- NbO4Cl (space group No. 4): DFT (PBEsol) total (electronic + ionic) dielectric constant 42.5
- Rb6(TeO3)TeF2 (space group Cm): r2SCAN meta-GGA mass per unit volume 4.06 g/cc, E_compound − E_competing phases 10 meV/atom, atomisation energy per atom 3.40 eV atom⁻¹